Calculated properties

Task: estimate the ωB97M-V//r2SCAN+rVV10 result for the reaction Hf(NH3)* + NH3(g) → Hf(NH3)2* at a top Hf atom (originally bonded to 6 F; already out on the surface, 6.3 Å from its lattice site) on m-HfO₂(-111) fluorinated to 18.3 F per nm² (rebuilt surface structure, A_cell = 1.31 nm²) (remark: not checked against measurements; the surface has many rebuilt forms, and lower ones may exist; the surface is metastable, as it has a lower form).
Answer: reaction energy of the ligand's uptake -1.53 eV

Task: estimate the LDA on r2SCAN+rVV10 geometries result for polar orthorhombic Pca2₁ HfO₂ with an O vacancy at the 180° domain wall on (010) (with the tetragonal pattern kept and the polar layers in register, at +1% biaxial strain across the polar axis, charge 0, defect at (0.25, 0.75, 0.25) of the non-polar parent's cell, 3-fold O site, one defect per 53 Å² of wall) (remark: not checked against measurements).
Answer: binding energy to the wall (positive if they attract) 0.054 eV and size of its energy difference between the two domains 0.001 eV

Q: What does r2SCAN+rVV10//rev-vdW-DF2 give for SiCl₄* dissociation into SiCl₃* and Cl* on the Si-terminated (112) surface of tetragonal WSi₂ with 7.2 preadsorbed N atoms per nm² (surface cell area 1.24 nm²) (remark: the same calculation in rev-vdW-DF2 missed its lab check on clean surfaces' barriers; the barrier may be too high, as the path starts above the reactants' lowest state; the saddle has no imaginary mode on a rigid slab; the surface itself rearranges; the layer rearranges into a higher form than its reference, and a lower one may exist; the clean surface's value is doubtful)?
A: The energy of the transition state less that on the clean surface, both relative to the gas is 0.87 eV.

Task: estimate the r2SCAN meta-GGA result for RuSi (space group Pm-3m, No. 221) (under uniaxial tension along [211], all other stress components relaxed) (remark: past the first instability in r2SCAN).
Answer: transverse strain (along [01-1], at 7.5% tensile strain) -1.9 %, transverse strain (along [01-1], at 10% tensile strain) -2.6 %, transverse strain (along [01-1], at 12.5% tensile strain) -3.4 %, transverse strain (along [01-1], at 15% tensile strain) -4.2 %, transverse strain (along [01-1], at 17.5% tensile strain) -4.9 % and transverse strain (along [01-1], at 20% tensile strain) -5.6 %